Mg2Cd5Te7 (No. 160) / MACE-MPA-0+D3(BJ) (machine-learned potential) / Voigt–Reuss–Hill shear modulus 10.87 GPa / Young's modulus E in the Hill approximation 29.82 GPa / elastic stiffness constant C11 58.19 GPa / elastic stiffness constant C12 31.46 GPa / elastic stiffness constant C13 26.93 GPa / elastic stiffness constant C33 60.73 GPa
LiNa2SbSeS3 (No. 8) / r2SCAN / hole eff. mass (directional harmonic avg.) 1.030 m_e